Computed values

r2SCAN + T-matrix and Boltzmann transport run on 4H-carborundum (P6_3mc), Y substituting for Si, 4H structure, k site of the Si sublattice, defect charge -1, 1e20 defects per cm³, phonon-carrier scattering excluded, isotropic average (remark: this method missed its lab check on dopants that give free carriers; the defect's scattering is probably a little low) finished: lattice thermal conductivity at 200 K = 239 W/(m K), lattice thermal conductivity at 400 K = 121 W/(m K), lattice thermal conductivity at 600 K = 85.2 W/(m K)